GaP (gallium phosphide) (P63mc), extrinsic (extra-plane) stacking fault on (0001) / PBEsol on r2SCAN geometries / step in an electron's potential energy across the fault (going towards the cation face): 0.015 eV
bare Cu(111) slab, reaction Ru(EtCp)(NC4H4) → C11H12NRu* + H* (by C-H scission; Ru(EtCp)(NC4H4) = (ethylcyclopentadienyl)(pyrrolyl)ruthenium), surface cell area 0.88 nm² / rev-vdW-DF2//r2SCAN+rVV10 (remark: r2SCAN+rVV10 missed its lab check on barriers; crowded by its periodic images) / transition-state energy (relative to the separated reactants): 0.52 eV
the gas-phase reaction WEtF5 → WF5 + Et / r2SCAN-D4//PBE0-D3(BJ) / bond dissociation enthalpy at 298 K: 203.0 kJ/mol
otherwise clean Si0.5Ge0.5(001)-(2×1) strained to the Si lattice constant (−2.0%), reaction BH* → B* + H* (decomposition of an adsorbed fragment; the group's H moves to a surface Ge atom that is bonded to its site) bridging neighbouring atoms of two dimers in one row (Si and Si), 2.36 nm² supercell / transition-state theory on rev-vdW-DF2//r2SCAN+rVV10 (remark: r2SCAN+rVV10 missed its lab check on barriers; one random arrangement of the alloy; the reference surface relaxed to a lower form; the surface rearranged as it relaxed) / log10 of the rate constant of crossing the barrier in s⁻¹ (400 °C): -0.5 / log10 of the rate constant of crossing the barrier in s⁻¹ (600 °C): 2.7 / log10 of the rate constant of crossing the barrier in s⁻¹ (800 °C): 4.8 / log10 of the rate constant of crossing the barrier in s⁻¹ (1000 °C): 6.2
added Al atom in a-SiOCN (11% H), q = +1 e, averaged over the simulation cells / PBEsol on r2SCAN geometries (remark: not checked against measurements; the glass is a bond-switching model) / barrier to migrate 10 Å from its lowest site: 2.69 eV
aqueous oxidation of the Si-Si bond of SiF-Si across the dimer of a nine-atom cage cut from Si(100) and capped with H (a cluster model of silicon) by HO2⁻, microsolvated by 3 additional H2O, c(etchant) = 1 mol/L, oxidation in multiple steps / PBE0-D3(BJ)/SMD//B3LYP-D4 (remark: this method missed its lab check) / Gibbs energy barrier at 25 °C (largest rise from the reactants or any minimum reached first, even off the path): 44.4 kJ/mol / log10 of the Eyring rate per bond in s⁻¹ (25 °C, 1 mol/L of etchant): 5.0
gas-phase reaction GaMe2F → GaMe2 + F / a collision-limit estimate on PBE0-D3(BJ) (remark: not checked against measurements) / log10 of an upper bound on the high-pressure rate constant in s⁻¹ (200 °C): -43.8 / log10 of an upper bound on the high-pressure rate constant in s⁻¹ (300 °C): -33.2 / log10 of an upper bound on the high-pressure rate constant in s⁻¹ (400 °C): -25.8
an extra Mo atom in amorphous Si2N2O, mean over cells' lowest sites / PBEsol on r2SCAN geometries (remark: not checked against measurements; a learned potential made the glass; the guest binds to a flaw of the glass in some cells; this method may prefer other sites) / transition level above valence band (+2/+1): 0.43 eV / transition level above valence band (+1/0): 1.29 eV